With RPBE//rev-vdW-DF2, we obtain for the surface reaction CH2CC(O)CCHCHC* + O* ⟶ CHCC(O)CCHCHC* + OH* on the Ir(111) slab (remark: close to its periodic image, so may depend on the cell's size; a much lower path may exist) an activation barrier from the separately adsorbed reactants of 1.32 eV. With optB88-vdW//rev-vdW-DF2, we obtain for the reaction NH3* + O* → NH2* + OH* on Al-terminated Al3Ta(110) (remark: the same calculation in rev-vdW-DF2 missed its lab check) an activation barrier from the separately adsorbed reactants of 0.49 eV.